According to HSE06+D3, a two-dimensional structure of monoclinic Sb₂AsS₂ [C2/m, #12] (2L) has a CBM depth below vacuum of 3.5 eV.